DFT results

Task: estimate the r²SCAN result for Mo3S4 in P-1.
Answer: C45 1.6 GPa, C46 1.3 GPa and C56 14.7 GPa

Task: estimate the r²SCAN result for MnRu6Ga5 in Cmmm.
Answer: C11 389 GPa, C12 112 GPa, C13 169 GPa, C22 386 GPa, C23 169 GPa and C33 339 GPa